orthorhombic BiLa3Se6 (Cmc2_1) | r2SCAN+rVV10 | lanthanum 5d occupation number per atom 1.8 | lanthanum 4f occupation number per atom 0.2 | mean energy of the filled lanthanum 4f states measured from the valence band edge -1.04 eV | bismuth 6s occupation number per atom 1.9 | mean energy of the filled bismuth 6s states measured from the valence band edge -10.24 eV | bismuth 6p occupation number per atom 2.3
C10H10LiNO3 (C2) | r2SCAN+rVV10 | carbon 2p occupation number per atom 2.7 | mean energy of the filled carbon 2p states measured from the valence band edge -5.37 eV | oxygen 2p occupation number per atom 4.8 | mean energy of the filled oxygen 2p states measured from the valence band edge -3.35 eV | nitrogen 2p occupation number per atom 3.4 | mean energy of the filled nitrogen 2p states measured from the valence band edge -6.29 eV
hexagonal AgYbSi (P-62m) | DFT-r2SCAN | silicon 3p occupation number per atom 3.1 | occupied Si 3p band center relative to the Fermi level -2.21 eV
orthorhombic Al3Ni4Sc2 (Cmce) | DFT-r2SCAN | scandium 3d occupation number per atom 1.8 | occupied Sc 3d band center relative to the Fermi level -2.18 eV | nickel 3d occupation number per atom 8.9 | occupied Ni 3d band center relative to the Fermi level -2.16 eV | aluminum 3p occupation number per atom 2.5 | occupied Al 3p band center relative to the Fermi level -3.33 eV
tetragonal Al3NiSc4 (P4/mmm) | DFT-r2SCAN | scandium 3d occupation number per atom 2.0 | occupied Sc 3d band center relative to the Fermi level -1.94 eV | nickel 3d occupation number per atom 8.8 | occupied Ni 3d band center relative to the Fermi level -2.12 eV | aluminum 3p occupation number per atom 2.4 | occupied Al 3p band center relative to the Fermi level -2.66 eV
cubic MoW2Nb (Fm-3m) | DFT-r2SCAN | niobium 4d occupation number per atom 4.3 | occupied Nb 4d band center relative to the Fermi level -2.50 eV | tungsten 5d occupation number per atom 4.9 | occupied W 5d band center relative to the Fermi level -2.51 eV | molybdenum 4d occupation number per atom 5.2 | occupied Mo 4d band center relative to the Fermi level -2.70 eV
tetragonal cesium hydrosulfide (I4/m) | r2SCAN+rVV10 | cesium 5p occupation number per atom 6.0 | mean energy of the filled cesium 5p states measured from the valence band edge -7.57 eV | hydrogen 1s occupation number per atom 0.8 | mean energy of the filled hydrogen 1s states measured from the valence band edge -6.54 eV | sulfur 3p occupation number per atom 5.0 | mean energy of the filled sulfur 3p states measured from the valence band edge -1.14 eV
tetragonal AuCuPdSc (I-4m2) | DFT-r2SCAN | gold 5d occupation number per atom 9.6 | occupied Au 5d band center relative to the Fermi level -5.39 eV
MgPd4Pt (Cmmm) | DFT-r2SCAN | palladium 4d occupation number per atom 9.4 | occupied Pd 4d band center relative to the Fermi level -2.63 eV | platinum 5d occupation number per atom 9.1 | occupied Pt 5d band center relative to the Fermi level -2.96 eV
FrBiTe2 (R-3m) | r2SCAN+rVV10 | bismuth 6s occupation number per atom 2.0 | mean energy of the filled bismuth 6s states measured from the valence band edge -10.10 eV | bismuth 6p occupation number per atom 2.5 | tellurium 5s occupation number per atom 1.8 | mean energy of the filled tellurium 5s states measured from the valence band edge -9.87 eV | tellurium 5p occupation number per atom 4.7
CuCrSnTe4 (Imma) | r2SCAN+rVV10 | tin 5p occupation number per atom 2.3 | tellurium 5s occupation number per atom 1.8 | occupied Te 5s band center relative to the Fermi level -11.29 eV | tellurium 5p occupation number per atom 4.4 | occupied Te 5p band center relative to the Fermi level -2.79 eV
orthorhombic AlNi2La2 (Cmmm) | DFT-r2SCAN | lanthanum 5d occupation number per atom 2.4 | occupied La 5d band center relative to the Fermi level -2.20 eV | lanthanum 4f occupation number per atom 0.2 | occupied La 4f band center relative to the Fermi level -1.47 eV | nickel 3d occupation number per atom 8.9 | occupied Ni 3d band center relative to the Fermi level -1.82 eV
trigonal InNiKF6 (P-31c) | r2SCAN+U | potassium 3p occupation number per atom 6.0 | mean energy of the filled potassium 3p states measured from the valence band edge -9.91 eV | indium 5s occupation number per atom 0.4 | mean energy of the filled indium 5s states measured from the valence band edge -5.01 eV | indium 5p occupation number per atom 0.5 | mean energy of the filled indium 5p states measured from the valence band edge -3.47 eV
tetragonal SnAu2Y2 (P4/mbm) | DFT-r2SCAN | tin 5p occupation number per atom 3.0 | occupied Sn 5p band center relative to the Fermi level -2.68 eV
TiNiRhIn (I-4m2) | DFT-r2SCAN | indium 5s occupation number per atom 1.2 | occupied In 5s band center relative to the Fermi level -6.95 eV | indium 5p occupation number per atom 2.5 | occupied In 5p band center relative to the Fermi level -3.56 eV
SrIr4Bi12 (Im-3) | r2SCAN+rVV10 | iridium 5d occupation number per atom 8.1 | occupied Ir 5d band center relative to the Fermi level -3.09 eV | bismuth 6s occupation number per atom 1.8 | occupied Bi 6s band center relative to the Fermi level -11.46 eV | bismuth 6p occupation number per atom 3.2 | occupied Bi 6p band center relative to the Fermi level -3.41 eV